Simulation summary

| Compound | Case | Theory | Remark | Vacuum level with the adsorbate relative to that of the adsorbate-free surface [eV] |
|---|---|---|---|---|
| hydroxylated (-111) surface of monoclinic HfO2 with 2.3 terminal and 2.3 bridging OH groups per nm² | intact adsorbed butanal, adsorbate coverage of 0.76 per nm² | r2SCAN on r2SCAN+rVV10 geometries | a bond of the surface opens | -0.05 |
| bare a-Al2O3 | reacted HfCl4 (split into Cl3Hf (on Al and O) and Cl (on Al)), adsorbate coverage of 0.90 per nm² | r2SCAN on r2SCAN+rVV10 geometries | one small patch, and a learned potential made the glass; other products may be lower | -0.02 |
| α-cristobalite SiO2(101) with 4.9 single silanols per nm² | adsorbed product of the step O-HfCl3* + NH3 → O-HfCl2(NH2)* + HCl (earlier: HfCl4 binds at O-H and loses Cl as HCl), coverage 0.61 per nm² | r2SCAN on r2SCAN+rVV10 geometries | the product may have lower forms | 0.17 |
| Si(100)-p(2×2) (clean, buckled dimers) | reacted SnCl4 (split into Cl2Sn (on Si) and 2 × Cl (on Si)), adsorbate coverage of 0.85 per nm² | r2SCAN on r2SCAN+rVV10 geometries | other products may be lower | -0.27 |
| (0001)-oriented AlN with three-quarters of a monolayer of fluorine atoms, referenced to the topmost aluminum layer | reacted SiCl4 (split into Cl3Si (on F) and Cl (on Al)), adsorbate coverage of 1.00 per nm² | r2SCAN on r2SCAN+rVV10 geometries | the slab has an unscreened polarization field; other products may be lower | -0.40 |
| β-Si3N4 (0001) with surface densities of 6.0 nm⁻² for NH2 and 6.0 nm⁻² for NH | intact adsorbed SiH2, adsorbate coverage of 0.67 per nm² | r2SCAN on r2SCAN+rVV10 geometries | - | 0.91 |